Formula  System  Method  Remark  Result
breaking of the Si–C bond in SiF3-CH(SiH3)2 (model cluster for SiC or SiCO) by aqueous HF  associative pathway, 3 additional explicit waters, etchant concentration 1 mol/L  ωB97M-V/SMD//B3LYP-D4  this method missed its lab check  ΔG‡ at 25 °C (maximum rise in G from the reactants or any prior minimum) 148.4 kJ/mol; log₁₀(k_TST/s⁻¹) per bond (25 °C, [etchant] = 1 M) -13.2; common logarithm of the per-bond second-order rate constant k_2 in L mol⁻¹ s⁻¹ (Eyring theory, 25 °C, infinite dilution) -13.2
HF2⁻-mediated Al–N bond breaking in aqueous [Al(OH)3–NH2]⁻ (cluster model for AlN under alkaline conditions)  microsolvated by 3 extra waters, 1 mol/L etchant, metal binds the entering ligand first  ωB97M-V/SMD//B3LYP-D4  this method missed its lab check; continuum solvation is poor at so high a charge; the metal has fewer neighbors than in many solids, so may react far more easily than its film; the metal may hold too few waters; ωB97M-V's barriers on metals are below measured ones  ΔG‡ at 25 °C (maximum rise in G from the reactants or any prior minimum) 12.6 kJ/mol; log₁₀(k_TST/s⁻¹) per bond (25 °C, [etchant] = 1 M) 10.6
the aqueous cleavage of the In-O bond of In(OH)2(H2O)-OSi(OH)3 (a cluster model of a silicate of In) by OH⁻  3 further explicit waters, etchant at 1 mol/L, hydrolysis  ωB97M-V/C-PCM//B3LYP-D4  this method missed its lab check; the metal has fewer neighbors than in many solids, so may react far more easily than its film; the metal may hold too few waters; ωB97M-V's barriers on metals are below measured ones; forms with a further bridge, which can be much lower, were left out  ΔG‡ at 25 °C (maximum rise in G from the reactants or any prior minimum) 25.2 kJ/mol; log₁₀(k_TST/s⁻¹) per bond (25 °C, [etchant] = 1 M) 8.4
aqueous oxidation of the Si-Si bond of SiH3-SiH3 (a cluster model of silicon) by H2O2 with HCl  3 additional explicit water molecules, 1 M preassociated etchant, single-step oxidation  r2SCAN-D4/SMD//B3LYP-D4  this method missed its lab check  ΔG‡ at 25 °C (maximum rise in G from the reactants or any prior minimum) 87.8 kJ/mol; common logarithm of the transition-state theory (TST) rate per bond per second with 1 molar pre-associated etchant at 25 °C -2.6
Si-N bond-breaking reaction in wet etching of silicon nitride by aqueous HF plus H3O⁺ (cluster model Si(NH2)3-N(SiH3)2)  microsolvated by 3 additional H2O, c(preassociated etchant) = 1 mol/L, competing associative path, not the lowest path found  ωB97M-V/SMD//B3LYP-D4  this method missed its lab check; ωB97M-V's Si-N barriers are far below those from measured etch rates  ΔG‡ at 25 °C (maximum rise in G from the reactants or any prior minimum) 89.4 kJ/mol
aqueous cleavage of the Zn-O bond of Zn(OH)(H2O)2-OIn(OH)2(H2O) (a cluster model of an oxide of In, Ga, Zn or Sn, such as IGZO or ITO) by water  +3 explicit H2O, pure H2O, hydrolysis  r2SCAN-D4/SMD//B3LYP-D4  this method missed its lab check; the metal has fewer neighbors than in many solids, so may react far more easily than its film; the metal may hold too few waters; ωB97M-V's barriers on metals are below measured ones; forms with a further bridge, which can be much lower, were left out  ΔG‡ at 25 °C (maximum rise in G from the reactants or any prior minimum) 36.5 kJ/mol; log10 k (Eyring, per bond, k in s⁻¹, 25 °C, pure water) 6.4
hydrolysis of the Si–O bond in the SiO2 cluster model Si(OH)3-OSiH3 by H2O in aqueous solution  1 further explicit water, in pure water, associative path  LC-ωPBE-D3(BJ)/SMD//B3LYP-D4  this method missed its lab check  ΔG‡ at 25 °C (maximum rise in G from the reactants or any prior minimum) 112.3 kJ/mol; log10 k (Eyring, per bond, k in s⁻¹, 25 °C, pure water) -6.9
the aqueous cleavage of the Si-Si bond of SiH2(OH)-SiH2OH (a cluster model of silicon) by water  3 further explicit waters, in pure water, an alternative to the lowest path found, associative path  ωB97M-V/C-PCM//B3LYP-D4  this method missed its lab check  ΔG‡ at 25 °C (maximum rise in G from the reactants or any prior minimum) 114.5 kJ/mol
NH3-induced Si–Si bond scission in the silicon model cluster SiH(SiH3)2–SiH3 in the aqueous phase  explicit solvation by 3 extra waters, 1 molar etchant, direct channel, not via an adduct  LC-ωPBE-D3(BJ)/SMD//B3LYP-D4  this method missed its lab check  ΔG‡ at 25 °C (maximum rise in G from the reactants or any prior minimum) 160.7 kJ/mol; log₁₀(k_TST/s⁻¹) per bond (25 °C, [etchant] = 1 M) -15.4
the aqueous cleavage of the Si-O bond of Si(CH3)-O at a corner of the cage Si4O6, whose other corners bear H (a cluster model of a low-k organosilicate) by HF with H3O⁺  3 further explicit waters, etchant at 1 mol/L, its parts already together, an alternative to the lowest path found, direct path with no adduct  LC-ωPBE-D3(BJ)/SMD//B3LYP-D4  this method missed its lab check  ΔG‡ at 25 °C (maximum rise in G from the reactants or any prior minimum) 79.6 kJ/mol
HF2⁻-induced rupture of the Ge–Ge bond in the model SiGe cluster GeH(SiH3)2-GeH3 in water  with 3 extra explicit water molecules and 1 M etchant, via a direct route with no adduct, other than the lowest route identified  ωB97M-V/C-PCM//B3LYP-D4  this method missed its lab check; ωB97M-V's barriers for Ge and SiGe are far above those from measured etch rates  ΔG‡ at 25 °C (maximum rise in G from the reactants or any prior minimum) 173.2 kJ/mol
Si–O bond cleavage in the borosilicate glass cluster model SiF3–OB(OH)3⁻ by aqueous OH⁻  3 additional explicit H₂O, etchant at 1 mol L⁻¹, alternative pathway (associative) rather than the lowest found  ωB97M-V/C-PCM//B3LYP-D4  this method missed its lab check; continuum solvation is poor at so high a charge  ΔG‡ at 25 °C (maximum rise in G from the reactants or any prior minimum) 62.4 kJ/mol
the aqueous cleavage of the B-O bond of B(OH)2-OB(OH)2 (a cluster model of B2O3) by water  3 further explicit waters, in pure water, associative path  ωB97M-V/SMD//B3LYP-D4  this method missed its lab check  ΔG‡ at 25 °C (maximum rise in G from the reactants or any prior minimum) 49.0 kJ/mol; log10 k (Eyring, per bond, k in s⁻¹, 25 °C, pure water) 4.2
aqueous cleavage of the Si-N bond of Si(NHSiH3)2F-NHSiH3 (a cluster model of silicon nitride) by NH2OH (by its O)  associative pathway, 3 additional explicit waters, etchant concentration 1 mol/L  PBE0-D3(BJ)/SMD//B3LYP-D4  this method missed its lab check; ωB97M-V's Si-N barriers are far below those from measured etch rates  ΔG‡ at 25 °C (maximum rise in G from the reactants or any prior minimum) 64.1 kJ/mol; log₁₀(k_TST/s⁻¹) per bond (25 °C, [etchant] = 1 M) 1.6
the aqueous oxidation of the Ge-Ge bond of GeH2(GeH3)-GeH3 (a cluster model of germanium) by H2SO5  3 further explicit waters, etchant at 1 mol/L, its parts already together, one-step oxidation  LC-ωPBE-D3(BJ)/SMD//B3LYP-D4  this method missed its lab check; B3LYP-D4 and ωB97M-V disagree, so the saddle may be misplaced; ωB97M-V's barriers for Ge and SiGe are far above those from measured etch rates  ΔG‡ at 25 °C (maximum rise in G from the reactants or any prior minimum) 168.1 kJ/mol; common logarithm of the transition-state theory (TST) rate per bond per second with 1 molar pre-associated etchant at 25 °C -16.7
breaking of the Ge-H bond by aqueous H2F3⁻ in germanium modeled as the cluster GeH(GeH3)2-H  explicit solvation by 3 extra waters, 1 molar etchant, direct channel, not via an adduct  LC-ωPBE-D3(BJ)/SMD//B3LYP-D4  this method missed its lab check; ωB97M-V's barriers for Ge and SiGe are far above those from measured etch rates  ΔG‡ at 25 °C (maximum rise in G from the reactants or any prior minimum) 141.5 kJ/mol; log₁₀(k_TST/s⁻¹) per bond (25 °C, [etchant] = 1 M) -12.0
reaction in which H2O2 in water oxidizes the silicon–germanium bond of the SiGe model cluster SiH(GeH3)(SiH3)-GeH3  3 additional H2O treated explicitly, etchant at 1 mol dm⁻³, oxidation in one elementary step as an alternative to the lowest route found  LC-ωPBE-D3(BJ)/SMD//B3LYP-D4  this method missed its lab check; ωB97M-V's barriers for Ge and SiGe are far above those from measured etch rates  ΔG‡ at 25 °C (maximum rise in G from the reactants or any prior minimum) 174.9 kJ/mol
splitting of the Si–O linkage of SiF3-OSi(NH2)3 (a molecular model of silicon oxynitride) by the OH⁻ anion in aqueous media  3 additional explicit H₂O, etchant at 1 mol L⁻¹, alternative pathway (associative) rather than the lowest found  ωB97M-V/C-PCM//B3LYP-D4  this method missed its lab check  ΔG‡ at 25 °C (maximum rise in G from the reactants or any prior minimum) 61.7 kJ/mol
F⁻-mediated Si–Si scission of SiH2(OH)-Si(SiH3)(GeH3)2 (a cluster representing SiGe) in aqueous medium  associative pathway, 3 additional explicit waters, etchant concentration 1 mol/L  ωB97M-V/C-PCM//B3LYP-D4  this method missed its lab check  ΔG‡ at 25 °C (maximum rise in G from the reactants or any prior minimum) 38.7 kJ/mol; log₁₀(k_TST/s⁻¹) per bond (25 °C, [etchant] = 1 M) 6.0
Ge-Si bond breaking by F⁻(aq) in SiGe modeled as a Ge(SiH3)F2-SiH3 cluster  3 additional explicit H₂O, etchant at 1 mol L⁻¹, alternative pathway (associative) rather than the lowest found  ωB97M-V/C-PCM//B3LYP-D4  this method missed its lab check; rough, as a constrained structure stands in for a saddle; ωB97M-V's barriers for Ge and SiGe are far above those from measured etch rates  ΔG‡ at 25 °C (maximum rise in G from the reactants or any prior minimum) 123.7 kJ/mol
aqueous cleavage of the Ga-O bond of Ga(OH)2(H2O)-OGa(OH)2(H2O) (a cluster model of Ga2O3) by oxalic acid  with 3 more explicit water molecules and 1 mol dm⁻³ etchant, entering group attaches to the metal first, not the most favourable route found  PBE0-D3(BJ)/SMD//B3LYP-D4  this method missed its lab check; rough, as a constrained structure stands in for a saddle; the metal has fewer neighbors than in many solids, so may react far more easily than its film; the metal may hold too few waters; ωB97M-V's barriers on metals are below measured ones; forms with a further bridge, which can be much lower, were left out  ΔG‡ at 25 °C (maximum rise in G from the reactants or any prior minimum) 54.3 kJ/mol
aqueous oxidation of the Ge-Ge bond of Ge(GeH3)(SiH3)(OH)-GeH3 (a cluster model of SiGe) by HO2⁻  extra explicit H2O: 3, etchant: 1 mol/L, path: alternative to lowest found, mechanism: multistep oxidation  r2SCAN-D4/SMD//B3LYP-D4  this method missed its lab check; rough, as a constrained structure stands in for a saddle; ωB97M-V's barriers for Ge and SiGe are far above those from measured etch rates  ΔG‡ at 25 °C (maximum rise in G from the reactants or any prior minimum) 37.8 kJ/mol
the aqueous cleavage of the Si-C bond of Si(OH)3-CH2Cl (a cluster model of a low-k film, as made or after a plasma) by water  3 further explicit waters, in pure water, associative path  LC-ωPBE-D3(BJ)/SMD//B3LYP-D4  this method missed its lab check  ΔG‡ at 25 °C (maximum rise in G from the reactants or any prior minimum) 183.9 kJ/mol; log10 k (Eyring, per bond, k in s⁻¹, 25 °C, pure water) -19.4
Ge(OH)F2–OGe(OH)3 + H3O⁺(aq) (Ge–O acid hydrolysis, GeO2 cluster model)  3 additional explicit H₂O, etchant at 1 mol L⁻¹, alternative pathway (associative) rather than the lowest found  PBE0-D3(BJ)/SMD//B3LYP-D4  this method missed its lab check; probably too high, as the hydronium must stay beside the bond  ΔG‡ at 25 °C (maximum rise in G from the reactants or any prior minimum) 52.9 kJ/mol
Si-O bond breaking by NH3(aq) in SiO2 modeled as a Si(OH)2F-OSiH3 cluster  associative pathway, 3 additional explicit waters, etchant concentration 1 mol/L  ωB97M-V/C-PCM//B3LYP-D4  this method missed its lab check  ΔG‡ at 25 °C (maximum rise in G from the reactants or any prior minimum) 101.1 kJ/mol; log₁₀(k_TST/s⁻¹) per bond (25 °C, [etchant] = 1 M) -4.9
the aqueous cleavage of the Ge-H bond of Ge(SiH3)2(OH)-H (a cluster model of SiGe) by F⁻  3 further explicit waters, etchant at 1 mol/L, associative path  r2SCAN-D4/SMD//B3LYP-D4  this method missed its lab check; ωB97M-V's barriers for Ge and SiGe are far above those from measured etch rates  ΔG‡ at 25 °C (maximum rise in G from the reactants or any prior minimum) 121.8 kJ/mol; log₁₀(k_TST/s⁻¹) per bond (25 °C, [etchant] = 1 M) -8.5
Si–O bond cleavage in SiF3-OSiH3 (SiO2 cluster model) by HF2⁻ and NH4⁺ in aqueous solution  1 M pre-complexed etchant, +3 explicit H2O, associative route  r2SCAN-D4/SMD//B3LYP-D4  this method missed its lab check  ΔG‡ at 25 °C (maximum rise in G from the reactants or any prior minimum) 21.9 kJ/mol; common logarithm of the transition-state theory (TST) rate per bond per second with 1 molar pre-associated etchant at 25 °C 9.0
aqueous cleavage of the Hf-O bond of Hf(OH)3-OY(OH)2(H2O) (a cluster model of doped or mixed HfO2) by HF  microsolvated by 3 extra waters, 1 mol/L etchant, metal binds the entering ligand first  r2SCAN-D4/SMD//B3LYP-D4  this method missed its lab check; the metal has fewer neighbors than in many solids, so may react far more easily than its film; the metal may hold too few waters; ωB97M-V's barriers on metals are below measured ones; forms with a further bridge, which can be much lower, were left out  ΔG‡ at 25 °C (maximum rise in G from the reactants or any prior minimum) 56.4 kJ/mol; log₁₀(k_TST/s⁻¹) per bond (25 °C, [etchant] = 1 M) 2.9
F⁻-induced Ge–H bond scission in the SiGe model cluster GeH(SiH3)(OH)–H in water  associative pathway, 3 additional explicit waters, etchant concentration 1 mol/L  LC-ωPBE-D3(BJ)/SMD//B3LYP-D4  this method missed its lab check; rough, as its top isn't a saddle; ωB97M-V's barriers for Ge and SiGe are far above those from measured etch rates  ΔG‡ at 25 °C (maximum rise in G from the reactants or any prior minimum) 158.9 kJ/mol; log₁₀(k_TST/s⁻¹) per bond (25 °C, [etchant] = 1 M) -15.1
aqueous-phase F⁻ attack that cleaves the Si–N bond of the SiN_x model cluster Si(NH2)2F-NHSiH3  associative pathway, 2 additional explicit waters, etchant concentration 1 mol/L  ωB97M-V/SMD//B3LYP-D4  this method missed its lab check; ωB97M-V's Si-N barriers are far below those from measured etch rates  activation free energy at 25 °C (largest rise from the reactants or any earlier minimum, on or off the pathway) 73.7 kJ/mol; log₁₀(k_TST/s⁻¹) per bond (25 °C, [etchant] = 1 M) -0.1; common logarithm of the per-bond second-order rate constant k_2 in L mol⁻¹ s⁻¹ (Eyring theory, 25 °C, infinite dilution) 0.3
the aqueous cleavage of the Ge-Si bond of Ge(OH)2F-SiH3 (a cluster model of SiGe) by F⁻  3 further explicit waters, etchant at 1 mol/L, associative path  PBE0-D3(BJ)/SMD//B3LYP-D4  this method missed its lab check; B3LYP-D4 and ωB97M-V disagree, so the saddle may be misplaced; ωB97M-V's barriers for Ge and SiGe are far above those from measured etch rates  ΔG‡ at 25 °C (maximum rise in G from the reactants or any prior minimum) 151.4 kJ/mol; log₁₀(k_TST/s⁻¹) per bond (25 °C, [etchant] = 1 M) -13.7
the aqueous cleavage of the Ge-Si bond of Ge(GeH3)2(OH)-SiH3 (a cluster model of SiGe) by F⁻  3 further explicit waters, etchant at 1 mol/L, direct path with no adduct  LC-ωPBE-D3(BJ)/SMD//B3LYP-D4  this method missed its lab check; ωB97M-V's barriers for Ge and SiGe are far above those from measured etch rates  ΔG‡ at 25 °C (maximum rise in G from the reactants or any prior minimum) 155.8 kJ/mol; log₁₀(k_TST/s⁻¹) per bond (25 °C, [etchant] = 1 M) -14.5